PdPr2O4 in I4/mmm was studied in CHGNet 0.3.0 (machine-learned potential), where its bulk modulus equals 119 GPa.

Within PET-OMat-S (machine-learned potential), InB5Al2N8 in I-4m2 is found to have a bulk modulus of 242 GPa.

ZnMgGe2O6 in Cm was studied in MACE-MPA-0 (machine-learned potential), where its bulk modulus equals 112 GPa.

Within PBE+D3(BJ), AlPO4 (aluminium orthophosphate) in I-4 is found to have a bulk modulus of 23 GPa. Experimentally, AlPO4 (α-quartz type, P3121) has a bulk modulus of 29.3 GPa (298 K, adiabatic, Hill average from single-crystal constants, ultrasonic pulse).

Within PET-OMat-S (machine-learned potential), BiCu2InSb2 in R3m is found to have a bulk modulus of 54 GPa.

AlGaCu2O4 in P-3m1 was studied in DFT (r2SCAN), where its bulk modulus equals 181 GPa.

Within PET-OMat-S+D3(BJ) (machine-learned potential), In2PAs in Cm is found to have a bulk modulus of 59 GPa.

CuTaSe3 in Amm2 was studied in PET-OMAD-S (machine-learned potential), where its bulk modulus equals 73 GPa.

BiRuFe2O6 in R3 was studied in SevenNet-l3i5 (machine-learned potential), where its bulk modulus equals 137 GPa.

W in Im-3m was studied in DFT-LDA, where its bulk modulus equals 340 GPa. Measurements on it find a bulk modulus of 310 GPa (soft).

Within r2SCAN+D3(BJ), wurtzite indium monophosphide in P63mc is found to have a bulk modulus of 71 GPa. As measured, InP (cubic, F-43m) has a bulk modulus of 71 GPa.

Within PET-OMat-S (machine-learned potential), In8N5As3 in Pm is found to have a bulk modulus of 80 GPa.

ScAlGa2N4 in Pm was studied in PET-OMat-S+D3(BJ) (machine-learned potential), where its bulk modulus equals 169 GPa.

Within RPBE, zinc-blende copper monochloride (started as R3m) is found to have a bulk modulus of 38 GPa. Experiment gives CuCl (F-43m) a bulk modulus of 40 GPa (zincblende).

Al3P2As in P3m1 was studied in MACE-MPA-0 (machine-learned potential), where its bulk modulus equals 93 GPa.

Ba2PSbO6 in Fm-3m was studied in DFT (PBEsol), where its bulk modulus equals 153 GPa.

Within RPBE, cubic perovskite rubidium tin triiodide is found to have a bulk modulus of 13 GPa.

Within DFT (r2SCAN), SnZr2GeO8 in I-42m is found to have a bulk modulus of 217 GPa.

Within PBEsol+D3, HgCdSSe in P3m1 is found to have a bulk modulus of 72 GPa.

Within DFT (PBE), B2 PtAl in Pm-3m is found to have a bulk modulus of 186 GPa.

Co (cobalt metal) in Fm-3m was studied in DFT (PBE), where its bulk modulus equals 215 GPa. In the lab, it shows a bulk modulus of 187 GPa (fcc).

Cu5Nb in R-3c was studied in MACE-MPA-0 (machine-learned potential), where its bulk modulus equals 150 GPa.

AlGa3In4N8 in P3m1 was studied in GFN1-xTB (tight binding), where its bulk modulus equals 87 GPa.

CdCsIBr2 in P4/mmm was studied in PET-OMAD-S (machine-learned potential), where its bulk modulus equals 27 GPa.

FePd in P4/mmm (on the lattice of NiFe) was studied in EAM (force field), where its bulk modulus equals 330 GPa.

Ti9ZrGe6 in Amm2 was studied in PET-OMat-S (machine-learned potential), where its bulk modulus equals 124 GPa.

Within r2SCAN+rVV10, AuCu3-type In3Sc is found to have a bulk modulus of 67 GPa.

Within PET-OMAD-S (machine-learned potential), CdZn2Te3 in P3m1 is found to have a bulk modulus of 45 GPa.

Within GFN1-xTB (tight binding), AlGa5As6 in P3m1 is found to have a bulk modulus of 47 GPa.

ScSbO4 in I-4 was studied in revPBE+D3(BJ)-ATM, where its bulk modulus equals 8 GPa.

RbBaI3 in Pnma was studied in PET-OMAD-S+D3(BJ) (machine-learned potential), where its bulk modulus equals 15 GPa.

Within SevenNet-0 (machine-learned potential), Hf2TaTiSi4 in Pm is found to have a bulk modulus of 157 GPa.